formula; case; method; remark; passivation reaction energy (negative if exothermic) exchanging atoms with F2 molecules and O2 molecules (Fermi level at mid-gap of monolayer WS2) [eV]
O dangling bond (backed by three Hf) with F in place of the O near the interface of amorphous HfO2 on monolayer WS2; 1.9 Å deep in a-HfO2, measured from interface 1; r²SCAN+rVV10; "one site in one model; not checked against measurements"; -1.66